First-principles data

- missing O atom with N added, near the boundary of amorphous HfO2 on amorphous SiO2, 1.2 Å into the a-HfO2 from interface 1: r²SCAN (remark: one site in one model; a metastable level in HSE06; includes a wider rearrangement of the stack; the same calculation in HSE06 missed its lab check) (+2/+1) charge transition level above the VBM of amorphous HfO2 1.72 eV, (+1/0) charge transition level above the VBM of amorphous HfO2 1.13 eV